Calculated properties

crystal & space group & functional & result \\
\hline
MgCr2O6 & Amm2 & r2SCAN+U & mean Bader basin volume (Mg) 5.1 Å³; mean Bader basin volume (Cr) 7.2 Å³; mean Bader basin volume (O) 17.3 Å³ \\
tetragonal TiPt$_{5}$Al & P4/mmm & r²SCAN & mean Bader basin volume (Ti) 8.8 Å³; mean Bader basin volume (Pt) 19.1 Å³; mean Bader basin volume (Al) 4.4 Å³ \\
Zr2Rh3In & P-3m1 & r²SCAN & mean Bader basin volume (Zr) 13.0 Å³; mean Bader basin volume (Rh) 20.3 Å³; mean Bader basin volume (In) 16.8 Å³ \\
orthorhombic BaInAs & Pnma & r2SCAN+rVV10 & mean Bader basin volume (Ba) 28.8 Å³; mean Bader basin volume (In) 28.4 Å³; mean Bader basin volume (As) 37.7 Å³ \\
triclinic CuC$_{5}$N$_{2}$H$_{5}$I & P$\bar{1}$ & r2SCAN+rVV10 & mean Bader basin volume (Cu) 14.3 Å³; mean Bader basin volume (C) 9.1 Å³; mean Bader basin volume (N) 14.5 Å³; mean Bader basin volume (H) 6.2 Å³; mean Bader basin volume (I) 41.4 Å³ \\
Ba2Cu2Ga & Immm & r²SCAN & mean Bader basin volume (Ba) 30.5 Å³; mean Bader basin volume (Cu) 24.3 Å³; mean Bader basin volume (Ga) 27.9 Å³ \\
Ba4LaCrTi4O15 & Cmmm & r2SCAN+U & mean Bader basin volume (Ba) 20.2 Å³; mean Bader basin volume (La) 17.7 Å³; mean Bader basin volume (Cr) 7.5 Å³; mean Bader basin volume (Ti) 6.8 Å³; mean Bader basin volume (O) 12.0 Å³ \\
YCoIrSi2 & I-4m2 & r²SCAN & mean Bader basin volume (Y) 14.2 Å³; mean Bader basin volume (Co) 13.2 Å³; mean Bader basin volume (Ir) 23.2 Å³; mean Bader basin volume (Si) 13.4 Å³ \\
TiIr6Zn5 & Immm & r²SCAN & mean Bader basin volume (Ti) 8.3 Å³; mean Bader basin volume (Ir) 18.0 Å³; mean Bader basin volume (Zn) 9.6 Å³ \\
orthorhombic CuTaS$_{3}$ & Pnma & r²SCAN & mean Bader basin volume (Cu) 12.7 Å³; mean Bader basin volume (Ta) 12.1 Å³; mean Bader basin volume (S) 24.9 Å³ \\
orthorhombic BiVO$_{4}$ & Pnna & r²SCAN & mean Bader basin volume (Bi) 18.9 Å³; mean Bader basin volume (V) 6.7 Å³; mean Bader basin volume (O) 13.1 Å³ \\
monoclinic Fe$_{4}$(PO$_{4}$)$_{3}$(OH)$_{3}$ & C2/c & r2SCAN+U & mean Bader basin volume (Fe) 7.7 Å³; mean Bader basin volume (H) 2.0 Å³; mean Bader basin volume (P) 2.7 Å³; mean Bader basin volume (O) 14.7 Å³ \\